crystal  symmetry  theory  result
Ba3CaRu2O9  P63/mmc  hybrid DFT (HSE06)  calculated band-gap energy 2.74 eV
IrV₆Si (311) surface  F4₁32, no. 210  DFT (r2SCAN)  surface energy 3.02 J m-2